Computed values

r²SCAN predicts that a (001)-oriented surface of Ba₂ZnN₂ [I4/mmm, tetragonal] (Ba termination above N) has an outer atoms move out from slab middle (Ba) of 0.23 Å. r2SCAN+rVV10 gives a (110)-oriented surface of Ag₂GeTe₃ [Cmc2₁, orthorhombic] (GeTe₂ termination above Ag) an outer atoms move out from slab middle (Ge) of -0.62 Å. r²SCAN predicts that a (001)-oriented surface of ThCo₂Sn₂ [P4/nmm, tetragonal] (half a layer of Sn termination above Co) has an outer atoms move out from slab middle (Sn) of -0.83 Å. r²SCAN gives the (110) surface of Mg4Al [Immm] (ending in Mg4Al over Mg4Al) an outer atoms move out from slab middle (Mg) of 0.06 Å and an outer atoms move out from slab middle (Al) of -0.19 Å. r2SCAN+U predicts that a (011̄2)-oriented surface of CoZrF₆ [R3̄m, rhombohedral] (half a layer of F termination above CoZrF₄) has an outer atoms move out from slab middle (F) of 0.01 Å. r²SCAN gives the (10-1) surface of Y4Mg3Ru2 [P2/m] (ending in half a plane of Mg over YMg) an outer atoms move out from slab middle (Mg) of -0.07 Å. r²SCAN gives the (110) surface of rutile GeO2 [P42/mnm] (ending in O over Ge2O2) an outer atoms move out from slab middle (O) of 0.06 Å. r²SCAN predicts that the (001) surface of CaN2 [I4/mmm] (ending in N over Ca) has an outer atoms move out from slab middle (N) of -0.01 Å.